DFT results

1. SrIn₂Se₄ [Fddd], Sr-on-In antisite defect, 32h site at (0.09, 0.0, 0.95): HSE06 (remark: further charges may be stable) (−/0) charge transition level above the VBM 0.60 eV, (−/0) charge transition level below the CBM 1.95 eV
2. h-BN [P63/mmc], vacancy of B next to a vacancy of N: r²SCAN (remark: the host may rearrange around v_B–v_N(-2)) (2−/−) charge transition level above the VBM 3.71 eV
3. LiAsF6 [R-3], interstitial H: HSE06 (0/+) charge transition level above the VBM 5.70 eV, (0/+) charge transition level below the CBM 2.68 eV, (−/0) charge transition level above the VBM 5.98 eV, (−/0) charge transition level below the CBM 2.40 eV
4. Zn₄V₂O₉ [P2₁], Mo atom occupying a vanadium lattice site, 2a (0.04, 0.7, 0.56): DD-RSH-CAM (remark: further charges may be stable) (0/+) charge transition level above the VBM 4.05 eV, (0/+) charge transition level below the CBM 1.60 eV
5. SrAu₂S₂ [I4₁/amd], Au monovacancy: HSE06 (−/+) charge transition level above the VBM 0.51 eV, (−/+) charge transition level below the CBM 1.91 eV
6. LiAg₂PS₄ [I4̄2m], interstitial H atom: DD-RSH-CAM (−/+) charge transition level above the VBM 1.80 eV, (−/+) charge transition level below the CBM 1.58 eV
7. Sr2Ge2Se5 [P21/c], As on Se's site, site 4e at 0.1 0.09 0.94: r2SCAN+rVV10 with HSE06 band edges (remark: further charges may be stable) (−/+) charge transition level above the VBM 0.98 eV, (−/+) charge transition level below the CBM 1.17 eV
8. Zn₃BeSe₄ [I4̄2m], native Zn interstitial: HSE06 (+/2+) charge transition level above the VBM 2.10 eV, (+/2+) charge transition level below the CBM 0.88 eV, (0/+) charge transition level above the VBM 2.16 eV, (0/+) charge transition level below the CBM 0.81 eV